First-principles data

Crystal; Symmetry; Case; Theory; Remark; Result
Sb₂Se₂Te; R3m; [11̄00] axis strained uniaxially by -1.2%; r²SCAN+D3(BJ); -; avg. transverse strain εT 0.394 %
YSc2InN4; Cmmm; +1% biaxial strain in the (001) plane; DFT (r2SCAN); -; "strain energy per atom 2.959 meV atom⁻¹; ⟨σ∥⟩ (tension positive) 4.005 GPa"
Zn₂AlBiO₆; R3; (112̄0) plane strained biaxially by -3%, remaining dimensions unchanged; DFT (r2SCAN); doubtful: the result may have an error that comes from the set-up or the analysis; maximum distance from Zn to its first-shell neighbors 2.225 Å
CsTiO₆Br; P312; fixed CsTiO₆I cell; DFT (r2SCAN); without LO-TO splitting; highest Γ-point phonon frequency 659 1/cm
Pb₄SSe₂Te; P4/mmm; +0.5% biaxial strain parallel to (001); AM05; -; "strain energy per atom 0.522 meV atom⁻¹; ⟨σ∥⟩ (tension positive) 0.641 GPa"
SrAgSn3; I4mm; -; hybrid DFT (HSE06); -; E_f -0.31 eV per atom
AuAlSe2; I-42d; -; MACE-MPA-0 (machine-learned potential); without LO-TO splitting; highest Γ-point phonon frequency 322 1/cm
CuAg₃; Pm3̄m; -; DFT (r2SCAN); -; E_f 0.09 eV per atom